Crystal; Symmetry; Functional; Hill-averaged shear modulus GH [GPa]; Isotropic Young's modulus in the Voigt–Reuss–Hill (VRH) scheme [GPa]; Highest Gamma-point phonon wavenumber of the calculated cell [cm⁻¹]; Energy of mixing ΔE_mix (reference states: CdTe and HgTe, both in space group F-43m) [meV per atom]; Polycrystalline Poisson's ratio ν (Hill average); Longitudinal sound velocity vl (polycrystalline) [km s⁻¹]
HgCdTe₂; P-4m2, no. 115; PET-OMAD-S (machine-learned potential); 11.16; 30.57; 146.2; 3.449; 0.370; 2.808